Ag₃BiGa₂Se₆ (C2/m) (using the Ag₃InGa₂Se₆ cell parameters) was studied in r²SCAN, where its mean distance to the nearest neighbour equals 2.669 Å and its mean distance from the Bi site to its 6 nearest neighbours equals 2.878 Å.
Within r²SCAN, CdSe (I-43m) (using the HgSe cell parameters) is found to have a mean distance to the nearest neighbour of 2.601 Å and a mean distance from the Cd site to its 4 nearest neighbours of 2.698 Å.
Within PBEsol, Fe3PtO (Pm-3m) (spins 120° order) is found to have a mean distance to the nearest neighbour of 2.070 Å.
Ba₂Cl₂CuO₂ (I4/mmm) (using the Sr₂CuO₂Cl₂ cell parameters) was studied in r2SCAN+rVV10, where its mean distance to the nearest neighbour equals 2.444 Å and its mean distance from the Ba site to its 4 nearest neighbours equals 2.657 Å.